DFT results

[PBE+D3(BJ)] pyrite-type RuS2 (Pa-3), started as P1: total energy with respect to the pyrite-type structure = 0.000 meV per atom